Calculated properties

## orthorhombic Zr₃Fe₄Ge₂Si₂ (Immm, #71)
DFT-HSE06 results
calculated band gap: 0.0 eV